DFT results

| compound | symmetry | measured | functional | remark | E_f [eV atom⁻¹] |
|---|---|---|---|---|---|
| rhombohedral magnesium metagermanate | R32 | MgGeO3 (phase not stated): formation enthalpy -1208.3 kJ/mol (298 K) | GGA-PBEsol | doubtful: it includes the strain energy of another functional's geometry | -2.17 |
| trigonal Cd1 Hg1 S1 Te1 | P3m1 | - | GGA-PBE | doubtful: it includes the strain energy of another functional's geometry | -0.23 |